Crystal	System	Theory	Remark	Valence-band edge referenced to that of the wurtzite film, with anion-site alignment [eV]	ΔEc (conduction-band edge minus that of the wurtzite film, anion-referenced) [eV]
layered hexagonal (held flat) GaN with In on 16.7% of the cation sites	clamped to the wurtzite phase's (0001) plane at 0% biaxial strain, one quasi-random Ga40In8N48 cell	HSE06 on r²SCAN+rVV10 geometries	not checked against measurements	0.00	0.18